{"formula": "Si(100)-(2×1), with one H on each dimer atom", "case": "reaction Si-H* + AlH3(NMe3) → Si-AlH2(NMe3)* + H2 (ligand exchange on a hydrogen-ended surface), 1.18 nm² cell", "xc": "r2SCAN+rVV10", "change in outward dipole moment per cell from the initial surface to the transition state [e Å]": 0.96, "TS partial charge on the reacting Si atom (Hirshfeld partitioning) [e]": -0.02, "TS partial charge on the reacting Al atom (Hirshfeld partitioning) [e]": 0.29, "μ_after − μ_before for the surface in this step (per cell, outward component, without any gaseous product) [e Å]": 0.65}
{"formula": "α-cristobalite SiO2(101) surface with 4.9 single silanol groups/nm²", "case": "reaction O-Si(NMe2)3* + H2O → O-Si(NMe2)2(OH)* + HNMe2 (co-reactant's ligand exchange; following O-H* + Si(NMe2)4 → O-Si(NMe2)3* + HNMe2; the grafted Si is bonded to one O of the surface), 1.63 nm² surface cell", "xc": "r2SCAN+rVV10", "μ_after − μ_before for the surface in this step (per cell, outward component, without any gaseous product) [e Å]": -0.27}